{"compound": "clean (0001) facet of Ru", "system": "tricarbonyl(1,3-cyclohexadiene)ruthenium adsorbed on a full inhibitor layer of (dimethylamino)trimethylsilane (bound by SiMe3(NMe2) → SiC5H14N* + ½ H2; 1.9 per nm²), less one molecule per cell,, cell footprint 1.57 nm²", "method": "transition-state theory on optB88-vdW//r2SCAN+rVV10", "remark": "not checked against measurements; the inhibitors move aside, over an unknown barrier; with estimated vibrations", "Arrhenius activation energy of molecular desorption (250 °C) [eV]": 3.40, "log10 of the rate constant of molecular desorption in s⁻¹ (150 °C)": -19.6, "log10 of the rate constant of molecular desorption in s⁻¹ (250 °C)": -11.8, "log10 of the rate constant of molecular desorption in s⁻¹ (350 °C)": -6.6}
{"compound": "gaseous ZrCpCl", "system": "name: chloro(cyclopentadienyl)zirconium", "method": "PBE0-D3(BJ)//ωB97X-D3(BJ)", "remark": "the singlet is spin-contaminated, so the true gap is probably about twice this", "electronic energy of the singlet relative to the triplet [eV]": 0.15}
{"compound": "bare Co(0001)", "system": "surface Co atom (bonded to 9 Co, and to C and Mo of the adsorbate; level with the adsorbate-free surface's top heavy atom) beside intact adsorbed Mo(CO)6, coverage 1.19 per nm²", "method": "r2SCAN on r2SCAN+rVV10 geometries", "remark": "at best metastable, as a reacted form is lower", "Bader charge of Co (ground state) [e]": -0.03, "Bader charge of Co (with the core hole, counting its charge) [e]": -0.10, "local spin moment of Co (ground state) [μB]": 1.46, "local spin moment of Co (with the core hole) [μB]": 0.28}
{"compound": "amorphous SiO2 between TaN(001) electrodes with 4.0 more O per nm²", "system": "Si atom (bonded to 4 O at 1.61 to 1.65 Å; 5.5 Å into the amorphous SiO2 from the electrode's outer plane) in a stack", "method": "LAK ΔSCF on r2SCAN geometries", "remark": "atoms' shifts narrowly missed their lab check; one small model of the interface; the shift's zero is unsure by a few tenths of an eV; the frozen core made Si's shifts 12% too large in test molecules", "core-level Si 2p binding-energy shift (relative to the mean line 3 to 5.5 Å from the metal in the amorphous SiO2) [eV]": 0.26}
{"compound": "c-CH(Si)CHCHCHCH adsorbed on the Si-terminated h-MoSi2(10-11) surface", "method": "rev-vdW-DF2", "net Bader charge on the adsorbate [e]": -1.02, "work function change on adsorption (one adsorbate per 1.07 nm²) [eV]": -0.64, "highest harmonic wavenumber of the adsorbate [cm-1]": 3111}
{"compound": "the reaction O2* → 2 O* on Si-terminated Mo5Si3(110)", "method": "rev-vdW-DF2", "remark": "this method missed its lab check; it probably has a faster way to split", "activation barrier from the adsorbed reactant [eV]": 0.05, "energy of the transition state relative to the gas-phase reactant [eV]": -2.74}
{"compound": "amorphous indium gallium zinc oxide with an atomic ratio of In:Ga:Zn = 3:1:2", "system": "Zn atom (neighbours O at 1.90, 1.93, 1.98 and 2.00 Å; nearest metal In at 2.74 Å; 3.99 Å from the defect) at interstitial H (charge +1; as a hydroxyl; nearest metals In at 2.6 Å, In at 2.6 Å, In at 2.7 Å, Ga at 2.8 Å and Ga at 2.9 Å)", "method": "r2SCAN ΔSCF", "remark": "not checked against measurements; a learned potential made the glass; without the cell's charged background, about 0.2 eV higher per unit of positive charge", "core-level Zn 2p binding-energy shift (relative to its element's mean in the defect-free film) [eV]": -0.49}
{"compound": "the fourth intermediate in the aqueous cleavage of the Si-N bond of SiH(NH2)2-NHSiH3 (a cluster model of hydrogen-rich nitride or polysilazane) by water (helped by H3PO4)", "system": "3 further explicit waters, etchant at 1 mol/L, associative path; at this point: adduct", "method": "ωB97M-V/SMD//B3LYP-D4", "Si-N Wiberg bond order (bond to the leaving group)": 0.67, "intrinsic atomic orbital charge on the central Si [e]": 1.49, "intrinsic atomic orbital charge on the leaving N [e]": -1.19}
{"compound": "reaction C2H4* + O* → CH2CH* + OH* on the Mo(321) surface", "method": "RPBE//rev-vdW-DF2", "remark": "not checked against measurements", "reaction energy (each species adsorbed separately) [eV]": 0.16}
{"compound": "the gas-phase ligand exchange Ti(CH3)Cl3 + BH3 → TiHCl3 + BH2CH3", "method": "PBE0-D3(BJ)//ωB97X-D3(BJ)", "remark": "not checked against measurements; the saddle lies below the separated products; part of the path wasn't followed, so the barrier may be higher", "transition-state enthalpy at 298 K (relative to the separated reactants, singlet path) [kJ/mol]": -0.4}
{"compound": "hexagonal La2O3", "system": "(Ge_La–V_O) defect complex, lowest-energy configuration for each charge state", "method": "DFT-HSE06", "remark": "not checked against measurements", "lowest principal value of the elastic dipole (positive if it expands the crystal) (charge -1, Fermi level at the valence band top) [eV]": 3.0, "middle principal value of the elastic dipole (positive if it expands the crystal) (charge -1, Fermi level at the valence band top) [eV]": 5.4, "highest principal value of the elastic dipole (positive if it expands the crystal) (charge -1, Fermi level at the valence band top) [eV]": 7.6}
{"compound": "atomic O adsorbed on TiN(111), with a full layer of O in the places of the next N", "system": "surface concentration 1.08E14 cm-2", "method": "r2SCAN+rVV10", "remark": "an idealized termination; a bond of the surface opens", "shortest bond from adsorbate O to surface Ti [Å]": 1.60}